## ScSeCl in Pmmn, two-dimensional structure, 2-layer
r2SCAN results
electron affinity: 4.56 eV